Computed values

Compound & Space group & Functional & Result & experimental value \\
\hline
Ga$_2$Cu$_3$Ba & Cmcm & phonons alone in r2SCAN, at 300 K & electronic mean free path ℓ at T = 300 K from r²SCAN, with any spin–orbit coupling correction included 4.4 nm; ρ$_{ph}$(300 K) from r2SCAN with any SOC correction 53.95 uOhm cm & - \\
AuPd$_2$Zr$_2$ & Cmcm & the Boltzmann equation for a metal (on r2SCAN's electron-phonon coupling, with PBEsol's spin-orbit correction) & electronic mean free path ℓ at T = 300 K from r²SCAN, with any spin–orbit coupling correction included 5.9 nm; ρ$_{ph}$(300 K) from r2SCAN with any SOC correction 37.83 uOhm cm; r2SCAN resistivity of a square wire of width 8 nm at 300 K, including any spin-orbit correction 59.7 uOhm cm; Drude scattering time τ at 300 K 11.9 fs; maximum-to-minimum directional resistivity ratio from r2SCAN with any spin-orbit coupling correction 1.08; ρ$_{ph}$(300 K) along the best-conducting direction (r2SCAN, SOC-corrected where applicable) 36.23 uOhm cm & - \\
OsW$_2$Ta$_3$ & Cmmm & the Boltzmann equation for a metal (on r2SCAN's electron-phonon coupling, with PBEsol's spin-orbit correction) & electronic mean free path ℓ at T = 300 K from r²SCAN, with any spin–orbit coupling correction included 14.0 nm; ρ$_{ph}$(300 K) from r2SCAN with any SOC correction 11.28 uOhm cm; r2SCAN resistivity of a square wire of width 8 nm at 300 K, including any spin-orbit correction 27.0 uOhm cm; electron transport relaxation time τ$_{tr}$ at 300 K (Drude model, r2SCAN, incl. any SOC correction) 18.0 fs; ratio of the largest to the smallest principal resistivity 1.08; phonon-limited resistivity along the most conductive direction at 300 K 10.91 uOhm cm & - \\
TaInS$_2$ & P$\bar{6}$m2 & the Boltzmann equation for a metal (on r2SCAN's electron-phonon coupling, with PBEsol's spin-orbit correction) & electronic mean free path ℓ at T = 300 K from r²SCAN, with any spin–orbit coupling correction included 6.0 nm; ρ$_{ph}$(300 K) from r2SCAN with any SOC correction 42.64 uOhm cm; r2SCAN resistivity of a square wire of width 8 nm at 300 K, including any spin-orbit correction 53.6 uOhm cm; Drude scattering time τ at 300 K 7.88 fs; maximum-to-minimum directional resistivity ratio from r2SCAN with any spin-orbit coupling correction 1.43; ρ$_{ph}$(300 K) along the best-conducting direction (r2SCAN, SOC-corrected where applicable) 38.40 uOhm cm & - \\
Ru$_2$LaSi$_2$ & I4/mmm & phonons alone in r2SCAN, at 300 K & electronic mean free path ℓ at T = 300 K from r²SCAN, with any spin–orbit coupling correction included 10.5 nm; ρ$_{ph}$(300 K) from r2SCAN with any SOC correction 16.64 uOhm cm & - \\
MnP-type PdGe & Pnma & phonons alone in r2SCAN, at 300 K & electronic mean free path ℓ at T = 300 K from r²SCAN, with any spin–orbit coupling correction included 10.5 nm; ρ$_{ph}$(300 K) from r2SCAN with any SOC correction 15.00 uOhm cm & - \\
413 MAX phase Ti$_4$AlN$_3$ & - & phonons alone in r2SCAN, at 300 K & electronic mean free path ℓ at T = 300 K from r²SCAN, with any spin–orbit coupling correction included 12.7 nm; phonon-limited electrical resistivity at 300 K 45.32 uOhm cm & resistivity 200 μΩ cm (ceramic) \\
Nb$_3$Se$_2$ & I4/mmm & phonons alone in r2SCAN, at 300 K & electronic mean free path ℓ at T = 300 K from r²SCAN, with any spin–orbit coupling correction included 7.9 nm; phonon-limited electrical resistivity at 300 K 27.54 uOhm cm & - \\